Formula & Space group & Theory & Result \\
\hline
Rh$_5$NbSi & P4/mmm & r²SCAN & n(Nb 4d) per atom summed over filled states 4.0; Nb 4d-band center vs. E$_F$ (occupied states) -2.98 eV; n(Rh 4d) per atom summed over filled states 8.2; Rh 4d-band center vs. E$_F$ (occupied states) -2.80 eV; n(Si 3p) per atom summed over filled states 2.7; Si 3p-band center vs. E$_F$ (occupied states) -4.11 eV \\
Ba2FeMoO6 & Immm & r2SCAN+U & n(O 2p) per atom summed over filled states 5.0; occupied O 2p band center relative to the valence band maximum -3.71 eV \\
C$_{19}$H$_{13}$ClN$_2$ & P-1 & r2SCAN+rVV10 & n(Cl 3p) per atom summed over filled states 5.1; occupied Cl 3p band center relative to the valence band maximum -3.65 eV \\
Ag$_2$NbZrGe$_4$ & P4mm & r²SCAN & n(Ge 4s) per atom summed over filled states 1.4; Ge 4s-band center vs. E$_F$ (occupied states) -8.88 eV; n(Ge 4p) per atom summed over filled states 2.8; Ge 4p-band center vs. E$_F$ (occupied states) -3.41 eV \\